Computed values

La2FeSnO6 (R-3), (11-20) surface, 11.6 Å film / r²SCAN+rVV10 (remark: not the ground state) / net magnetic moment: 0.50 μB per atom
Mg₂Zn₃SSe₄(11-20) slab (R3m), 6.0 Å slab / PBEsol / surface energy: 0.46 J/m²
VMo2NbO8 (Cmmm), neutral O vacancy (next to 1 Mo, 1 Nb and 1 V), 24-atom cell, from the pure elements / PBEsol (remark: not the ground state; doubtful) / formation energy: 5.49 eV
Ti₈Al₂CN₅ (P-3m1), Ga replacing Al (Ga_Al), with 25% gallium / r2SCAN / density of states within about 0.4 eV of the Fermi level: 0.330 states/eV per atom
BaPdZnAl(11-20) slab (R3m), 6.5 Å slab / LDA / work function: 2.64 eV
Ag14GaGe (Amm2), neutral N interstitial, 32-atom cell / WC / density of states within about 0.4 eV of the Fermi level: 0.274 states/eV per atom
Nb3WMo2, (010) film, about 8 Å thick ({100} on the underlying tetragonal axes), with Cu for the outermost Mo / PBEsol / calculated band gap: 0.00 eV
Y2Sc4InN7 (C2/m), neutral N vacancy (next to 5 Sc and 1 Y), 42-atom cell, from the pure elements / SevenNet-0 (machine-learned potential) / formation energy: 3.95 eV
cotunnite (PbCl2) (Pnma), (110) surface, 7.2 Å film / HSEsol / electron affinity: 2.95 eV
ZrV2 (P63/mmc), (10-10) surface, 13.4 Å film / r²SCAN+D3(BJ)+SOC / surface energy: 2.48 J/m²
Mg₂YGa₄ (C2/c) / HISS / calculated band gap: 0.00 eV
AuCu7Sn8 (P2/m), In substituting for Sn (site 3 of 3), 1 in 16 / r²SCAN+D3(BJ)+SOC / density of states within about 0.4 eV of the Fermi level: 0.309 states/eV per atom
Ti₃Nb₂Al₂C₃ (R3m), Zr replacing Nb (Zr_Nb) (site 2 of 2), with 25% zirconium / SCAN+rVV10 / density of states within about 0.4 eV of the Fermi level: 0.333 states/eV per atom
Ga₄AlP₄Sb (Cm) / SevenNet-l3i5 (machine-learned potential) / shear modulus (Hill average): 35.88 GPa / Young's modulus (Hill average): 91.40 GPa / Poisson's ratio (Hill average): 0.274 / Vickers hardness (empirical estimate): 5.418 GPa / longitudinal speed of sound in a polycrystal: 5.304 km/s / transverse speed of sound in a polycrystal: 2.961 km/s
Pb₄SeTe₃ (Pmmm), neutral Pb vacancy (V_Pb) (site 1 of 3), 32-atom host supercell / r2SCAN / mean outward shift of the defect site's first shell of neighbours: 0.053 Å / largest shift of a host atom: 0.247 Å
Zr₅Al₂Sn (Fmmm), Ti replacing Zr (Ti_Zr) (14-fold site), 1/20 substitution / r²SCAN+SOC (remark: doubtful: it includes the strain energy of another functional's geometry) / substitution energy: 0.26 eV